Computed values

| crystal | space group | case | method | remark | result |
|---|---|---|---|---|---|
| Hf4CN3 | P-3m1 | - | rev-vdW-DF2 | - | calculated band-gap energy 0.00 eV |
| S2Se2TaW | - | neutral sulfur vacancy (next to 2 Ta and 1 W) in a sheet, calculated in a cell of 36 atoms | DFT (r2SCAN) | doubtful: the average over energy may be far from the value at the Fermi level itself, and can even change the other way | DOS near EF (about ±0.4 eV) 0.311 states/eV per atom |